Calculated properties

Compound, Case, Theory, Remark, Result
otherwise H-covered diamond(111), "reaction SiH3* → SiH2* + H* (decomposition of an adsorbed fragment; the group's H moves to a surface C atom that is two bonds from its site) at two neighbouring top atoms (C-SiH3 and bare C), 0.88 nm² cell", HSE06-D3(BJ)//r²SCAN+rVV10 with a CCSD(T) cluster correction, not checked against measurements, reaction energy -0.51 eV
Ni(tmeda)Cl2* + AlCl2* -> Ni(tmeda)Cl* + AlCl3* on the Al-terminated (10-11) surface of Ni2Al3, tmeda: tetramethylethylenediamine, rev-vdW-DF2, this method puts whole depositions too far uphill, reaction energy (each species adsorbed separately) -0.71 eV
the reaction Si2H6* → 2 SiH3* on Si-terminated tetragonal WSi2(112) precovered with 4.0 N(CH3)2 per nm², 1.24 nm² cell, r²SCAN+rVV10//rev-vdW-DF2, not checked against measurements, reaction energy (each species adsorbed separately) -0.75 eV
CH3I* → CH3* + I* step on the (101) face of Al/Cu-terminated θ-CuAl2, -, optB88-vdW//rev-vdW-DF2, not checked against measurements, reaction energy (each species adsorbed separately) -1.71 eV
reaction Hf(MeCp)(NH)* + H* → Hf(NH)* + MeCpH* on Hf/N-terminated HfN(100), MeCpH: 1-methylcyclopentadiene, rev-vdW-DF2, this method puts whole depositions too far uphill, reaction energy (each species adsorbed separately) 1.71 eV
the reaction AlH(CH3)2* → Al(CH3)2* + H* on Al/Ir-terminated IrAl(110) precovered with 7.8 CH3 per nm², 1.02 nm² cell, RPBE//rev-vdW-DF2, this method puts whole depositions too far uphill; an adsorbed state may be short-lived, reaction energy (each species adsorbed separately) 0.29 eV
Al(CH3CH(CH2)CH3)3Br* → Al(CH3CH(CH2)CH3)2Br* + CH3CH(CH2)CH3* on the Al-terminated D0₂₃ ZrAl3(110) surface, -, rev-vdW-DF2, this method puts whole depositions too far uphill, reaction energy (each species adsorbed separately) -0.61 eV
α-cristobalite SiO2(101) at a hydroxyl coverage of 4.9 nm⁻² (one OH per silanol Si), "reaction O-SiH2I* + O → O-SiHI* + OH (hydrogen abstraction by a radical; following O-H* + SiH2I2 → O-SiH2I* + HI; the grafted Si is bonded to one O of the surface), 1.63 nm² cell", RPBE//r²SCAN+rVV10, not checked against measurements; a structure isn't fully relaxed, "reaction energy (from the separated reactants to the adsorbed products, before desorption) -1.16 eV; desorption energy of the gaseous product 0.28 eV"
the reaction HI* → H* + I* on Ir(111) precovered with 5.8 I per nm², 1.03 nm² cell, rev-vdW-DF2, not checked against measurements, reaction energy (each species adsorbed separately) -0.91 eV
unpassivated Ta(110) surface, "reaction Me* + H* → CH4 (ligand's removal by adsorbed hydrogen; following CH4 → Me* + H*), 1.23 nm² cell", RPBE//r²SCAN+rVV10, not checked against measurements, "reaction energy (to the separated products) 0.73 eV; reaction energy (to the adsorbed products, before desorption) 0.81 eV; desorption energy of the gaseous product -0.08 eV"
reaction Al(Me-amd)(CH3)2* → Al(Me-amd)(CH3)* + CH3* on Al/Cu-terminated η2-CuAl(001) (axes b < c < a), "Me-amd: N,N'-dimethylacetamidinate", RPBE//rev-vdW-DF2, this method puts whole depositions too far uphill, reaction energy (each species adsorbed separately) -0.87 eV
SiH3Cl* → SiH3* + Cl* on Ru/Si-terminated CsCl-type RuSi(110) with 7.2 Cl/nm² preadsorbed, 0.97 nm² cell, optB88-vdW//rev-vdW-DF2, "not checked against measurements; the layer rearranges into a higher form than its reference, and a lower one may exist", reaction energy (each species adsorbed separately) 0.26 eV
H-elimination step cyclo[C(CH2CH3)CH(O)CHCHCH]* → cyclo[C(CHCH3)CH(O)CHCHCH]* + H* on an Rh(100) slab, -, RPBE//rev-vdW-DF2, not checked against measurements, reaction energy (each species adsorbed separately) -0.03 eV
"hydroxylated wurtzite ZnO (10-10) with terminal OH, bridging OH and H2O densities of 3.0, 3.0 and 3.0 nm⁻² respectively", "reaction O-H* + SiH2(NEt2)2 → O-SiH2(NEt2)* + HNEt2 (first ligand exchange), 1.34 nm² cell", HSE06-D3(BJ)//r²SCAN+rVV10, not checked against measurements; the by-product is still bonded, "reaction energy (from the separated reactants to the adsorbed products, before desorption) -0.65 eV; desorption energy of the gaseous product 0.83 eV"
"loss of one F atom from adsorbed SiF2I to the Co/Si-terminated CoSi2(110) surface, leaving SiFI* and F*", -, r²SCAN+rVV10//rev-vdW-DF2, not checked against measurements, reaction energy (each species adsorbed separately) 0.55 eV
"(001)-(2×1) surface of Ge, clean away from the reaction site", "reaction BCl2* → BCl* + Cl* (decomposition of an adsorbed fragment; the group's Cl moves to a surface Ge atom that is three or more bonds from its site, and its B atom bonds to a surface Ge atom that is bonded to its site) at neighbouring atoms of two dimers in one row (Ge-BCl2 and Ge-Cl), 2.56 nm² cell", r²SCAN+rVV10, not checked against measurements; other bonds change too, reaction energy 0.22 eV